Ru-Mo compound Ru₄Mo₃ (space group No. 166) by DFT-PBE -> density of states within about 0.2 eV of the Fermi level 1.205 states/eV per atom